DFT results

According to PBEsol (partly with r2SCAN force constants) + T-matrix and Boltzmann transport, Si_Zn in zinc blende ZnSe in F-43m, cubic (defect charge +2, carrier-phonon scattering not included) (remark: the same calculation in r2SCAN missed its lab check on dopants that give free carriers; the defect's scattering is probably a little low) has a threshold defect concentration (lowering the lattice thermal conductivity at 300 K by 10%) of 3.6e+19 cm⁻³ and a threshold defect concentration (lowering the lattice thermal conductivity at 300 K by 50%) of 6.4e+20 cm⁻³.

At the PBEsol (partly with r2SCAN force constants) + T-matrix and Boltzmann transport level, Cr_Ge in diamond-cubic germanium in Fd-3m, cubic (charge q = 0, 2S = 2) (remark: the same calculation in r2SCAN missed its lab check; leaves out scattering by the defect's spin or reorientation; from a small supercell, whose images affect the defect strongly; the host's gap nearly or wholly closes in this functional; sensitive to a small gap between the defect's levels) shows a threshold defect concentration (lowering the lattice thermal conductivity at 300 K by 10%) of 9.2e+18 cm⁻³ and a threshold defect concentration (lowering the lattice thermal conductivity at 300 K by 50%) of 1.9e+20 cm⁻³.

According to PBEsol (partly with r2SCAN force constants) + T-matrix and Boltzmann transport, Si_O in indium gallium zinc oxide in R3m, rhombohedral (ordered cell, (1 Zn, 3 In) environment of the O site, charge +4, Si off-site relaxation like a vacancy–interstitial pair, without free-carrier scattering, directional average) (remark: the same calculation in r2SCAN missed its lab check on dopants that give free carriers; the defect's scattering is probably a little low; the real, disordered material conducts heat much less well; rough, as an atom is too loosely held to be harmonic) has a threshold defect concentration (lowering the lattice thermal conductivity at 300 K by 10%) of 4.8e+18 cm⁻³ and a threshold defect concentration (lowering the lattice thermal conductivity at 300 K by 50%) of 8.4e+19 cm⁻³.

At the r2SCAN + T-matrix and Boltzmann transport level, Re_Ga in wurtzite gallium(III) nitride in P6_3mc, hexagonal (defects with charge +2 and 2 unpaired electrons, no phonon scattering by free carriers, mean over crystal directions) (remark: this method missed its lab check on dopants that give free carriers; the defect's scattering is probably a little low; leaves out scattering by the defect's spin or reorientation) shows a threshold defect concentration (lowering the lattice thermal conductivity at 300 K by 10%) of 3.2e+18 cm⁻³ and a threshold defect concentration (lowering the lattice thermal conductivity at 300 K by 50%) of 4.8e+19 cm⁻³.

According to r2SCAN + T-matrix and Boltzmann transport, Mg_i in zinc blende indium(III) arsenide in F-43m, cubic (defect charge +2, carrier-phonon scattering not included) (remark: this method missed its lab check on dopants that give free carriers; the defect's scattering is probably a little low; the host's gap nearly or wholly closes in this functional) has a threshold defect concentration (lowering the lattice thermal conductivity at 300 K by 10%) of 1.8e+19 cm⁻³ and a threshold defect concentration (lowering the lattice thermal conductivity at 300 K by 50%) of 3.6e+20 cm⁻³.

According to HSE06 (partly with r2SCAN force constants) + T-matrix and Boltzmann transport, F_P in zinc blende boron phosphide in F-43m, cubic (q = -1, spin 1/2, with off-center relaxation of F, phonon-electron scattering omitted) (remark: the same calculation in r2SCAN missed its lab check on dopants that give free carriers; leaves out scattering by the defect's spin or reorientation; from a small supercell, whose images affect the defect strongly) has a threshold defect concentration (lowering the lattice thermal conductivity at 300 K by 10%) of 1.7e+18 cm⁻³ and a threshold defect concentration (lowering the lattice thermal conductivity at 300 K by 50%) of 2.9e+19 cm⁻³.